Computed values

Formula & Symmetry & Case & Theory & Calculated bandgap energy [eV] \\
\hline
CsKTlGaPb2 & Pmm2 & 1 + 1 superlattice & HSE & 0.0 \\
dichromium carbide (Cr₂C) & I4/mcm & - & GGA-PBEsol & 0.0 \\
Hg₂SeS & P4̄m2 & 1 + 1 superlattice & SG4 & 0.0 \\
NbSeS & P3m1 & 1 + 1 superlattice & OFR2 & 0.0 \\
Eu₄As₂O & I4/mmm & - & GGA-PBEsol & 0.0 \\
BeGa2Te4 & I-4 & - & HSE & 1.6 \\
Sn₂SeS & Pm & 3 + 3 superlattice & vdW-DF2 & 0.5 \\
Au₂KCsCl₈ & P1̄ & 2 + 2 superlattice & HSE & 3.3 \\